Calculated properties

| crystal | symmetry | functional | mean distance between the antimony site and the 4 closest atoms [Å] |
|---|---|---|---|
| monoclinic ordered In0.75Ga0.25Sb | Pm, #6 | DFT-PBE | 2.830 |